Computed values

the PtF6/SiH4 thermal ALD process for Pt on Pt(111) (doses: 10 Pa for 2 s then 100 Pa for 10 s, with 5 s purges) was studied in a mean-field microkinetic model on RPBE//rev-vdW-DF2 (worse than guessing on published processes) (remark: this model missed its lab check; some by-products' volatility is assumed; saturation is unsure, as dense layers rebuild the surface; etching; that may be false, as this functional puts deposition too far uphill; etching may be this functional's error), where its net growth per cycle (GPC) of Pt at 200 °C equals -0.42 atoms/nm², its net growth per cycle (GPC) of Pt at 300 °C equals -210 atoms/nm² and its net growth per cycle (GPC) of Pt at 400 °C equals -47000 atoms/nm². Within r2SCAN + T-matrix, Mn on Zn's site in ZnInGaO4 in R3m (ordered model, charge +1, 4 unpaired electrons) (remark: not checked against measurements; the defect's scattering is probably a little low; a charged defect's resonance can depend on the cell's size; leaves out scattering by the defect's spin or reorientation; the real, disordered material conducts heat much less well) is found to have a lowest resonant phonon-scattering frequency, sharp or broad, from the scattering phase shifts of 3.0 THz. Within r2SCAN+rVV10, a free-standing (100) slab of polar orthorhombic (Pca21) Hf0.5Zr0.5O2 with 6 cation layers (P along c, Hf and Zr in alternate planes, 1×2 periodicity, bare slab, doping 1 Zn_Hf and 1 V_O per 51 Å², dopant sites in the first cation layer at the face with the lower vacuum level before doping) (remark: not checked against measurements) is found to have an E_sol relative to wurtzite ZnO (taken up) and monoclinic HfO2 (given off) of -0.071 eV per Zn and a doping-induced change in the vacuum-level step (face with the higher undoped vacuum level minus face with the lower) of 0.00 eV. An O atom (bonded to 2 In and 2 Zn; 2.67 Å from the defect) at an O vacancy (charge 0; the missing O was bonded to 4 Zn; nearest metals Zn at 1.6 Å, Zn at 1.7 Å, Zn at 1.8 Å, Zn at 2.4 Å and Zn at 3.4 Å) in amorphous indium zinc oxide with an atomic In:Zn ratio of 1:2 was studied in r2SCAN (remark: not checked against measurements; a learned potential made the glass; with the core hole its sign may differ), where its initial-state chemical shift of the O 1s binding energy from its mean in the defect-free film equals 0.06 eV and its initial-state chemical shift of the O 1s XPS binding energy from the same atom's defect-free value equals 0.03 eV. Al(CH3)Cl2 on the Al/Cu-terminated (101) facet of the θ phase of CuAl2 was studied in RPBE//rev-vdW-DF2 (remark: the same calculation in rev-vdW-DF2 missed its lab check on binding energies), where its harmonic ΔG_ads at 200 °C, 10 Pa equals 0.72 eV, its harmonic ΔG_ads at 300 °C, 10 Pa equals 0.98 eV and its harmonic ΔG_ads at 400 °C, 10 Pa equals 1.23 eV. Within HSE06 on r2SCAN geometries, an extra Ir atom in amorphous CaMgSi2O6 (charge +3, Fermi level at mid-gap, mean over cells' lowest sites) (remark: not checked against measurements; a learned potential made the glass) is found to have a solution energy relative to a free iridium atom of -2.47 eV. The band of the O-H stretch of hydrogen-bonded OH bonded to Hf and Si (one mode per cell) at the reacting site before the step O-HfCl3* + MeNH2 → O-HfCl2(NHMe)* + HCl (earlier: HfCl4 binds at O-H and loses Cl as HCl) on alpha-cristobalite SiO2 (101) surface carrying 4.9 × 10¹⁴ single silanols/cm² (in-plane cell area of 1.6 nm²) was studied in PBEsol, where its average length of the stretching bonds equals 0.998 Å. Within rev-vdW-DF2, an ordered monolayer of the carboxylic acid C19H38O2 (R-COOH → RCOO* + ½ H2, R = octadecyl) on bare CoSi2(111), ending in a Si-Co-Si trilayer (remark: this kind of calculation missed its lab check) is found to have a packing density with the lowest energy per molecule among 3.28, 4.1 and 5.47 of 4.10 molecules/nm². An In atom (with a share of the trapped electrons; neighbours O at 2.12, 2.17, 2.25 and 2.30 Å; nearest metal In at 2.85 Å; 4.11 Å from the defect) at interstitial H (charge -1; as a hydroxyl; nearest metals Zn at 2.5 Å, In at 2.5 Å, Zn at 2.6 Å, In at 2.7 Å and Zn at 2.7 Å) in amorphous indium zinc oxide with an atomic In:Zn ratio of 1:3 was studied in LAK ΔSCF on r2SCAN geometries (remark: not checked against measurements; a learned potential made the glass; it may ionize in a larger cell; metals trap two of the electrons, and in HSE06 such forms are almost never as stable as charge +1; without the cell's charged background, about 0.2 eV higher per unit of positive charge), where its core-electron binding energy shift ΔCEBE of In 3d from the In mean in the defect-free film equals -0.68 eV. Substitutional Pd on the Al site in CuAu-I Ga0.5Al0.5As (ordered alloy) was studied in HSE06, where its d_NN(Pd–As) at q = +1 equals 2.40 Å, its off-centre displacement of the Pd atom at charge +1 equals 0.21 Å, its d_NN(Pd–As) at q = -1 equals 2.44 Å, its off-centre displacement of the Pd atom at charge -1 equals 0.13 Å, its d_NN(Pd–As) at q = -2 equals 2.43 Å and its off-centre displacement of the Pd atom at charge -2 equals 0.04 Å. A C atom (in C6H17HfN2O; bonded to 3 H and N; one of 2 alike) of the adsorbed product of the step O-Hf(NEtMe)3* + H2O → O-Hf(NEtMe)2(OH)* + HNEtMe (earlier: Hf(NEtMe)4 binds at O-H and loses NEtMe as HNEtMe) on hydroxylated monoclinic ZrO2(-111), with 4.5 bridging OH per nm² (coverage 0.75 per nm²) was studied in r2SCAN on r2SCAN+rVV10 geometries (remark: the product may have lower forms), where its Bader atomic charge q(C) in the electronic ground state equals 0.41 e, its Q_Bader of C (final state, incl. core-hole charge) equals -0.74 e, its screening electrons gained by the adsorbate with the core hole (Bader count, which overstates charge transfer) equals 0.17 and its spread of the C 1s initial-state shifts across like atoms (highest minus lowest) equals 0.07 eV. Substitutional Ga on the Al site in PtAl2 (platinum dialuminide) in #225 (element-rich limits at μ_i = μ_i(pure element) or where a vacancy formation energy reaches zero, other compounds neglected) was studied in optB86b-vdW on r2SCAN geometries (remark: not checked against measurements), where its solution energy of Ga under Pt-rich conditions, relative to bulk Ga equals -0.85 eV and its solution energy of Ga under Al-rich conditions, relative to bulk Ga equals 0.48 eV.